Computed values

| crystal | space group | system | functional | remark | conduction band minimum below the vacuum level [eV] |
|---|---|---|---|---|---|
| double perovskite La2ZnTiO6 | - | (010) slab, 11.2 Å thick | PBEsol | - | 2.86 |
| Ga3Al2Sb5 | C2 | (100) surface, 19.4 Å film | HSE06 | - | 4.11 |
| CsLiSeO4 | F-43m | (110) slab, 14.4 Å thick | HSE06 | - | 2.05 |
| VBiO3 | Pnma | (100) slab, 5.6 Å thick | HSE06 | doubtful: this k-mesh is coarse for a metal | 3.21 |
| KICl2 | C2/c | (001) slab, 13.0 Å thick | SG4 | - | 3.74 |
| BeZn2S3 | Imm2 | (010) slab, 5.5 Å thick | r2SCAN | - | 3.15 |
| CdGa4Sb4S | R3m | (11-20) surface, 4.3 Å film | r2SCAN | - | 3.73 |
| ordered InTe0.5Se0.5 | P-3m1 | isolated sheet, number of layers: 1 | HSEsol | doubtful | 4.07 |
| CdHgO2 | R-3m | (11-20) surface, 5.2 Å film | SOGGA | - | 4.24 |
| Y2AuP2O | C2/m | (110) slab, 3.8 Å thick | PBEsol | - | 4.33 |
| Pb6S2SeTe3 | C2/m | (010) slab, 13.2 Å thick | LDA | - | 4.05 |
| Ga4BNP4 | Cm | (010) slab, 7.2 Å thick | WC | - | 4.07 |
| MgBe2P2 | P-3m1 | (11-20) slab, 5.4 Å thick | HSEsol | - | 4.41 |
| MgZn3SSe3 | Cm | (010) surface, 8.0 Å film | LDA | - | 4.04 |
| Rb2CaSn2Se4 | C2/m | (100) slab, 7.7 Å thick | LDA | - | 3.40 |
| LiO | Pnma | (010) slab, 9.8 Å thick | LDA | - | 3.24 |
| double perovskite MgLa2IrO6 | - | (010) slab, 5.6 Å thick | HSE06 | - | 3.63 |
| GaB2P3 | Imm2 | (100) surface, 8.4 Å film | HISS | - | 4.50 |
| BeZn2SeTe2 | P3m1 | (11-20) slab, 8.2 Å thick | HISS | - | 3.01 |
| ordered Cs0.5Li0.5I | P4/nmm | (100) slab, 11.0 Å thick | HISS | - | 1.59 |
| ordered ScP0.5As0.5 | R-3m | (11-20) slab, 3.8 Å thick | r2SCAN | - | 3.86 |
| Hf2CN4 | P-3m1 | (10-11) slab, 5.7 Å thick | r2SCAN | - | 2.62 |
| Cu3O2F2 | P21/c | (010) slab, 6.0 Å thick | r2SCAN | - | 5.14 |
| WTiO4 | P21212 | (100) slab, 4.6 Å thick | r2SCAN | - | 5.13 |